SnSi7Ge3C5 in Cm by LDA (remark: doubtful: the cell and its end members may not have kept one structure) -> energy relative to the composition-weighted average of SnSi7Ge8 and SnSi7C8 in their I-4m2 forms 417.2 meV/atom